Calculated properties

crystal & space group & case & method & remark & result \\
\hline
extra Ag atom in organosilicate low-k glass (SiCOH) with one methyl group bonded to each Si & - & total charge 0, sample mean over the set of cells & r²SCAN & the glass is a bond-switching model & q$_{Bader}$(Ag) at the starting point of migration 0.09 e; net spin moment at the start of migration 1 μ_B; distance from Ag to its nearest atom at the start of migration 2.59 Å; host strain energy at the start of the migration path 0.02 eV \\
Ag_i in CDO (SiCOH), CH3/Si = 2/3 & - & in the +2 charge state, mean over the most stable site of each cell & r²SCAN & the glass is a bond-switching model & q$_{Bader}$(Ag) 0.78 e; total spin moment M$_{tot}$ 1 μ_B \\
single interstitial Ag atom in a-HfO$_2$ & - & in the +1 charge state, mean over the most stable site of each cell & r²SCAN & a learned potential made the glass & q$_{Bader}$(Ag) 0.62 e; total spin moment M$_{tot}$ 0.0 μ_B \\
C1 Zr1 & Fm$\bar{3}$m, No. 225 & Ag diffusing by the vacancy mechanism, on the Zr sublattice, in a pair with one Zr vacancy & r²SCAN & - & Q$_B$(Ag, TS) from Bader charge analysis 0.01 e; transition-state silver magnetic moment 0 μ_B; V$_{rel}$ (saddle point) 4.7 Å³; minimum Ag-C distance at the transition state 2.36 Å \\